Computed values

amorphous SiO2 with 4.1 OH per nm², reaction Ru(tmm)(CO)3 → Ru(tmm)(CO)2* + CO (Ru(tmm)(CO)3 = tricarbonyl(trimethylenemethane)ruthenium) at a full inhibitor layer of HCOOH (bound by HCOOH + OH* → CHO2* + H2O; 4.1 per nm²), less one molecule per cell,, 1.45 nm² cell, gas at 10 Pa / transition-state theory on optB88-vdW//r2SCAN+rVV10 (remark: not checked against measurements; one patch of a glass that a learned potential made; the slab has a lower form; with estimated vibrations) / log10 of the rate constant of the reaction from the adsorbed state in s⁻¹ (250 °C): -5.2
lone ruthenium adatom on monolayer WSe2 / transition-state theory on PBEsol with r2SCAN+rVV10's prefactor (remark: the same calculation in r2SCAN+rVV10 missed its lab check on barriers) / rate per path of hopping in the easiest direction (25 °C): 7.6e-08 s⁻¹ / rate per path of hopping in the easiest direction (100 °C): 0.00091 s⁻¹ / rate per path of hopping in the easiest direction (250 °C): 41 s⁻¹ / rate per path of hopping in the easiest direction (400 °C): 15000 s⁻¹
Ga–O bond cleavage in Ga(OH)2(H2O)-OGa(OH)2(H2O) (a cluster model of Ga2O3) by HCl in aqueous solution, pathway with the new ligand coordinating to the metal first, 3 additional explicit waters, preformed etchant complex at 1 mol/L / r2SCAN-D4/SMD//B3LYP-D4 (remark: this method missed its lab check; includes the metal's uptake of water; the metal may hold too few waters; forms with a further bridge, which can be much lower, were left out) / Gibbs energy of the reactant complex relative to the separated reactants (25 °C): -40.4 kJ/mol / Gibbs energy of the first transition state relative to the separated reactants (Ga-Cl forms, 25 °C): -12.3 kJ/mol / Gibbs energy of the intermediate relative to the separated reactants (with the bond whole and a new group other than water on the metal, 25 °C): -46.1 kJ/mol / Gibbs energy of the second transition state relative to the separated reactants (Ga-O breaks, 25 °C): -19.6 kJ/mol / Gibbs energy of the product complex relative to the separated reactants (25 °C): -32.2 kJ/mol
formation of [Pd(NH2OH)2(H2O)2]²⁺ from [Pd(NH2OH)(H2O)3]²⁺ and NH2OH in aqueous solution with release of H2O, ligand, in any protonation state: hydroxylamine / ωB97M-V/SMD//B3LYP-D4 with 12 explicit outer waters plus a DLPNO-CCSD(T) correction found without them (remark: the same calculation in ωB97M-V/SMD missed its lab check; the method's mean absolute error on like measurements is 2.3 log units; a structure keeps a stray imaginary mode) / log10 of the binding constant at 25 °C: 10.7